Simulation summary

The reaction [C2H5O]* + Ru(EtCp)2 → EtCp* + [C2H5O]Ru(EtCp) (Ru(EtCp)2 = bis(ethylcyclopentadienyl)ruthenium) at a full inhibitor layer of ethanol (bound by EtOH + OH* → C2H5O* + H2O; 4.7 per nm²) on amorphous Ta2O5 film surface with an areal OH density of 4.7/nm² (1.27 nm² supercell) was studied in r²SCAN+rVV10 (remark: not checked against measurements; one patch of a glass that a learned potential made; the separated products may be too high; the slab has a lower form), where its ΔE, separated reactants → separated products equals 2.62 eV.
the dissociation step *CH3C → *CH3 + *C on the (211) facet of Ir was studied in optB88-vdW//rev-vdW-DF2 (remark: not checked against measurements), where its ΔrE for separately adsorbed species equals 0.35 eV.
Within optB88-vdW//rev-vdW-DF2, the reaction Pt(cod)* → Pt* + cod* on Si-terminated PtSi(011) (axes b < a < c) (cod: 1,5-cyclooctadiene) (remark: this method puts whole depositions too far uphill) is found to have a ΔrE for separately adsorbed species of 0.43 eV.
The reaction [C4H9S]* + AlCl3 → Cl* + [C4H9S]AlCl2* at a full inhibitor layer of butanethiol (bound by BuSH → C4H9S* + ½ H2; 6.1 per nm²), less one molecule per cell, on bare Cu(111) (1.48 nm² cell) was studied in optB88-vdW//r²SCAN+rVV10 (remark: not checked against measurements), where its ΔE_rxn (separated reactants → adsorbed products) equals -1.05 eV and its ΔE, separated reactants → separated products equals 1.06 eV.